Computed values

| Formula | System | Method | Remark | Result |
|---|---|---|---|---|
| the gas-phase protolysis TaH3Cp2 + CH3CH2OH → TaH3(CH3CH2O)Cp + CpH | - | transition-state theory with Eckart tunneling on r2SCAN-D4//ωB97X-D3(BJ) | the same calculation in ωB97M-V missed its lab check on rates; part of the path wasn't followed, so the barrier may be higher | common logarithm of the high-pressure limiting rate coefficient in cm³ molecule⁻¹ s⁻¹ at 100 °C -29.5; common logarithm of the high-pressure limiting rate coefficient in cm³ molecule⁻¹ s⁻¹ at 200 °C -26.3; common logarithm of the high-pressure limiting rate coefficient in cm³ molecule⁻¹ s⁻¹ at 300 °C -24.2; common logarithm of the high-pressure limiting rate coefficient in cm³ molecule⁻¹ s⁻¹ at 400 °C -22.7 |
| beta-trisilicon tetranitride | germanium–magnesium complex (Ge$_{Si}$–Mg$_{Si}$), charge -1, spin 1/2, about Cs symmetry, nucleus: N with 3 Si at 1.74 to 1.77 Å, 2.85 Å from the atom with the most spin, mean of 2 alike | r2SCAN on HSE06 geometries | in a test radical the isotropic part was over 25% off the all-electron value | isotropic part of the nitrogen-14 hyperfine tensor 7.53 MHz; ¹⁴N dipolar HFCC A$_{dip}$ (A∥ = A$_{iso}$ + 2A_dip) 4.96 MHz |